{"formula": "RbPt2IrSe6", "sg": "P-31m", "xc": "r²SCAN+rVV10", "bulk modulus [GPa]": 31}
{"formula": "Nb2S3", "sg": "Pnma", "xc": "r2SCAN meta-GGA", "largest atomic moment [μB]": 0.81, "magnetisation [T]": 0.00, "size of the spin polarisation at Fermi level [%]": 0.00, "lead of parallel spins over the best other order [meV per magnetic atom]": -88}
{"formula": "BaY2ZnO5", "sg": "Pnma", "xc": "HSE06 hybrid DFT", "calculated least direct gap [eV]": 4.71}
{"formula": "Pt2AlGe(110)", "sg": "Pmc21", "case": "slab: large", "xc": "the study of adsorption in BEEF-vdW (on RPBE's structures)", "spread of the adsorption energy of O over BEEF-vdW's ensemble [eV]": 0.54, "spread of the adsorption energy of CO over BEEF-vdW's ensemble [eV]": 0.14, "spread of the adsorption energy of O less that of CO over BEEF-vdW's ensemble [eV]": 0.62}
{"formula": "In2TeSe2", "sg": "R-3m", "xc": "HSE06+D3", "volume [Å³/atom]": 25.7}
{"formula": "YAlN2", "sg": "I-42d", "xc": "HSE06 hybrid DFT", "calculated least direct gap [eV]": 4.13, "calculated band gap with spin-orbit coupling [eV]": 4.02}
{"formula": "Er8AgAl7O24", "sg": "P-1", "xc": "r²SCAN0", "formation energy [eV/atom]": -3.50}
{"formula": "Mg4Sc5In3S16", "sg": "P2", "case": "Mg-on-In antisite", "xc": "r²SCAN+rVV10, against HSE06's band edges", "defect's donor level, below the conduction-band bottom [eV]": 2.31, "defect's acceptor level, above the valence-band top [eV]": 0.63, "defect's deepest level, from the nearer band edge [eV]": 0.63}